Simulation summary

Within PBEsol ΔSCF on r2SCAN+rVV10 geometries, a C atom (in C4H10Al; bonded to 2 H, C and Al; C-C 1.53 Å, C-Al 2.01 Å) of the adsorbed product of the step O-H* + AlEt3 → O-AlEt2* + C2H6 on hydroxylated monoclinic HfO2(-111), with 2.3 terminal OH and 2.3 bridging OH per nm² (coverage 0.76 per nm²) (remark: its lab check passed, but had no case like this; the product may have lower forms) is found to have a C 1s core ionization energy (relative to the vacuum level of the surface with no adsorbate, calibrated using one experimental peak) of 288.66 eV. Within r2SCAN ΔSCF on r2SCAN+rVV10 geometries, a C atom (in C4F3; bonded to F and C, and to 3 W of the surface) of reacted hexafluorobutadiene (split into 3 × F (on W) and C4F3 (on W)) on bare W(110) (coverage 0.88 per nm²) (remark: its lab check passed, but had no case like this; other products may be lower) is found to have a C 1s binding energy (referenced to the Fermi level, calibrated to one measured line) of 285.67 eV. Within PBEsol ΔSCF on r2SCAN+rVV10 geometries, a C atom (in C2H5; bonded to 2 H and C, and to 3 Mo of the surface) of reacted AlEt3 (split into C4H10Al (on Mo) and C2H5 (on Mo)) on bare Mo(110) (coverage 0.89 per nm²) (remark: its lab check passed, but had no case like this; other products may be lower) is found to have a C 1s binding energy (referenced to the Fermi level, calibrated to one measured line) of 284.86 eV. A C atom (in C6H15HfN2; bonded to 3 H and N; one of 2 alike) of the adsorbed product of the step O-Hf(NEtMe)3* → O-Hf(NEtMe)(NMeCHMe)* + HNEtMe (earlier: Hf(NEtMe)4 binds at O-H and loses NEtMe as HNEtMe) on (101)-oriented α-cristobalite SiO<sub>2</sub> with a single-silanol surface concentration of 4.9 × 10¹⁴ cm⁻² (coverage = 0.61/nm2) was studied in PBEsol ΔSCF on r2SCAN+rVV10 geometries (remark: its lab check passed, but had no case like this; the product may have lower forms), where its C 1s core ionization energy (relative to the vacuum level of the surface with no adsorbate, calibrated using one experimental peak) equals 290.52 eV. Within HSE06 ΔSCF on r2SCAN+rVV10 geometries, a C atom (in C4H12N2Zr; bonded to 3 H and N; one of 4 alike) of the adsorbed product of the step O-H* + O-Zr(NMe2)3* → (O)2Zr(NMe2)2* + HNMe2 (earlier: Zr(NMe2)4 binds at O-H and loses NMe2 as HNMe2) on hydroxyl-covered (0001) face of alpha-Al<sub>2</sub>O<sub>3</sub> bearing 15.3 bridged OH groups per square nanometre (coverage = 0.73/nm2) (remark: its lab check passed, but had no case like this; the product may have lower forms) is found to have a C 1s core ionization energy (relative to the vacuum level of the surface with no adsorbate, calibrated using one experimental peak) of 289.80 eV. A C atom (in CH3; bonded to 3 H, and to In of the surface) of reacted AlMe3 (split into C2H6Al (on O and Zn) and CH3 (on In)) on bare a-InGaZnO<sub>4</sub> (coverage = 0.86/nm2) was studied in HSE06 ΔSCF on r2SCAN+rVV10 geometries (remark: its lab check passed, but had no case like this; one small patch, and a learned potential made the glass; other products may be lower), where its C 1s core ionization energy (relative to the vacuum level of the surface with no adsorbate, calibrated using one experimental peak) equals 289.56 eV. A C atom (bonded to H, 2 C and Ru; one of 7 alike) of intact adsorbed Ru(EtCp)2 on (2×2)-O/Ru(0001) (0.25 ML, hcp hollow) (coverage = 0.99/nm2) was studied in r2SCAN ΔSCF on r2SCAN+rVV10 geometries (remark: its lab check passed, but had no case like this; the hole is probably overscreened in this small cell), where its C 1s binding energy (referenced to the Fermi level, calibrated to one measured line) equals 284.69 eV. Within HSE06 ΔSCF on r2SCAN+rVV10 geometries, a C atom (bonded to 2 H, C and Al; one of 3 alike) of intact adsorbed AlEt3 on Si(100)(2×1) with 0.5 ML OH and 0.5 ML H paired on each dimer, with OH confined to one side of the row (coverage = 0.85/nm2) (remark: its lab check passed, but had no case like this) is found to have a C 1s core ionization energy (relative to the vacuum level of the surface with no adsorbate, calibrated using one experimental peak) of 287.15 eV. A C atom (bonded to 3 H and O; one of 3 alike) of gaseous trimethoxyborane (B(OMe)3) (isolated molecular species) was studied in r2SCAN ΔSCF on r2SCAN+rVV10 geometries, where its binding energy E<sub>b</sub> of the carbon 1s level with respect to the vacuum level on a scale anchored to one measured peak equals 292.21 eV, its carbon 1s core-electron binding energy shift (ΔCEBE) from C bonded to 4 H in gaseous CH<sub>4</sub> equals 1.37 eV, its initial-state contribution to the C 1s core-level shift relative to C bonded to 4 H in gas-phase CH<sub>4</sub> equals 1.71 eV and its electronic relaxation part of the carbon 1s XPS shift, referenced to C attached to 4 H in CH<sub>4</sub> vapour equals -0.34 eV. Within RPBE ΔSCF on r2SCAN+rVV10 geometries, a C atom (bonded to 2 H and 2 C) of intact adsorbed EtCOOH on Si-terminated bare CoSi<sub>2</sub>(111) surface (outermost trilayer Si-Co-Si) (coverage = 0.91/nm2) (remark: its lab check passed, but had no case like this; at best metastable, as a reacted form is lower; the hole is probably overscreened in this small cell; a charge-transfer final state, so the main line may lie higher) is found to have a C 1s binding energy (referenced to the Fermi level, calibrated to one measured line) of 286.11 eV. Within r2SCAN ΔSCF on r2SCAN+rVV10 geometries, a C atom (in C3H7Cl2Si; bonded to 3 H and C) of the adsorbed product of the step N-H* + Si(nPr)Cl3 → N-Si(nPr)Cl2* + HCl on (0001) face of beta-Si<sub>3</sub>N<sub>4</sub> bearing 6.0 NH<sub>2</sub> and 6.0 NH species per square nanometre (coverage = 0.67/nm2) (remark: its lab check passed, but had no case like this; the product may have lower forms) is found to have a C 1s core ionization energy (relative to the vacuum level of the surface with no adsorbate, calibrated using one experimental peak) of 289.20 eV. Within r2SCAN ΔSCF on r2SCAN+rVV10 geometries, a C atom (bonded to 3 H and Al, and to Ni of the surface; C-Al 2.14 Å, C-surface Ni 2.15 Å) of intact adsorbed AlMe3 on bare NiSi(010), in the setting Pnma, whose b is the shortest axis (coverage 0.89 per nm²) (remark: its lab check passed, but had no case like this; the thin slab distorts; the surface is metastable, as it has a lower form; at best metastable, as a reacted form is lower) is found to have a C 1s binding energy (referenced to the Fermi level, calibrated to one measured line) of 283.74 eV. Within HSE06 ΔSCF on r2SCAN+rVV10 geometries, a C atom (bonded to H, 2 C and Zn; one of 2 alike) of gaseous diisopropylzinc (Zn(iPr)2) (isolated molecular species) (remark: its lab check passed, but lacked some of these elements) is found to have a binding energy E<sub>b</sub> of the carbon 1s level with respect to the vacuum level on a scale anchored to one measured peak of 289.45 eV and a carbon 1s core-electron binding energy shift (ΔCEBE) from C bonded to 4 H in gaseous CH<sub>4</sub> of -1.39 eV. Within r2SCAN ΔSCF on r2SCAN+rVV10 geometries, a C atom (bonded to 3 H and C; one of 3 alike) of intact adsorbed (2,4-dimethylpentadienyl)(ethylcyclopentadienyl)ruthenium on bare RuAl(110) surface (coverage = 1.00/nm2) (remark: its lab check passed, but had no case like this; partly dissociated, with a bond stretched by over 18%) is found to have a C 1s binding energy (referenced to the Fermi level, calibrated to one measured line) of 284.93 eV. A C atom (bonded to 3 H and C; 2.2 Å above the adsorbate-free surface's top heavy atom) of intact adsorbed iPrOH on (001)-oriented anatase TiO<sub>2</sub> after surface hydroxylation (4.7 × 10¹⁴ terminal OH groups/cm²) (coverage = 0.78/nm2) was studied in PBEsol ΔSCF on r2SCAN+rVV10 geometries (remark: the real surface's full reconstruction is left out), where its C 1s core ionization energy (relative to the vacuum level of the surface with no adsorbate, calibrated using one experimental peak) equals 290.25 eV. A C atom (in C7H10Pt; bonded to H, 2 C and Pt) of reacted Pt(MeCp)Me3 (split into C7H10Pt (on Co) and 2 × CH3 (on Co)) on Co(0001) (clean surface) (coverage = 1.19/nm2) was studied in RPBE ΔSCF on r2SCAN+rVV10 geometries (remark: its lab check passed, but had no case like this; other products may be lower), where its C 1s binding energy (referenced to the Fermi level, calibrated to one measured line) equals 284.21 eV. A C atom (bonded to 3 H and Al) of intact adsorbed AlMe2Cl on bare TiN(100) surface (coverage = 0.86/nm2) was studied in PBEsol ΔSCF on r2SCAN+rVV10 geometries (remark: its lab check passed, but had no case like this), where its C 1s binding energy (referenced to the Fermi level, calibrated to one measured line) equals 284.37 eV. Within HSE06 ΔSCF on r2SCAN+rVV10 geometries, a C atom (bonded to 3 H and C; one of 5 alike) of gaseous trimethoxo(pentamethylcyclopentadienyl)titanium (Ti(C5Me5)(OMe)3) (isolated molecular species) is found to have a binding energy E<sub>b</sub> of the carbon 1s level with respect to the vacuum level on a scale anchored to one measured peak of 290.41 eV and a carbon 1s core-electron binding energy shift (ΔCEBE) from C bonded to 4 H in gaseous CH<sub>4</sub> of -0.43 eV. A C atom (in C2H5; bonded to 3 H and C; one of 2 alike) of reacted GaEt3 (split into C2H5Ga (on Ir and O), C2H5 (on O) and C2H5 (on Ir)) on Ir(111) with a quarter monolayer of O adsorbed at fcc hollows in a (2×2) pattern (coverage = 0.98/nm2) was studied in RPBE ΔSCF on r2SCAN+rVV10 geometries (remark: its lab check passed, but had no case like this; other products may be lower), where its C 1s binding energy (referenced to the Fermi level, calibrated to one measured line) equals 283.57 eV. A C atom (bonded to 2 H, O and C; one of 3 alike) of gaseous (3-aminopropyl)triethoxysilane (APTES) (isolated molecular species) was studied in HSE06 ΔSCF on r2SCAN+rVV10 geometries, where its binding energy E<sub>b</sub> of the carbon 1s level with respect to the vacuum level on a scale anchored to one measured peak equals 291.88 eV and its carbon 1s core-electron binding energy shift (ΔCEBE) from C bonded to 4 H in gaseous CH<sub>4</sub> equals 1.04 eV. A C atom (bonded to 3 H and O) of intact adsorbed MeOH on bare Rh(111) (coverage 1.01 per nm²) was studied in PBEsol ΔSCF on r2SCAN+rVV10 geometries, where its C 1s binding energy (referenced to the Fermi level, calibrated to one measured line) equals 285.93 eV. Within RPBE ΔSCF on r2SCAN+rVV10 geometries, a C atom (bonded to H and 2 C; one of 2 alike) of gaseous bis(acetylacetonato)palladium (Pd(acac)2) (isolated molecular species) (remark: its lab check passed, but lacked some of these elements) is found to have a binding energy E<sub>b</sub> of the carbon 1s level with respect to the vacuum level on a scale anchored to one measured peak of 289.39 eV and a carbon 1s core-electron binding energy shift (ΔCEBE) from C bonded to 4 H in gaseous CH<sub>4</sub> of -1.45 eV. A C atom (bonded to 3 H and N; one of 8 alike) of intact adsorbed Hf(NMe2)4 on clean C54-TiSi<sub>2</sub>(001) (coverage = 0.64/nm2) was studied in PBEsol ΔSCF on r2SCAN+rVV10 geometries (remark: its lab check passed, but had no case like this; the thin slab distorts; the surface is metastable, as it has a lower form), where its C 1s binding energy (referenced to the Fermi level, calibrated to one measured line) equals 285.49 eV.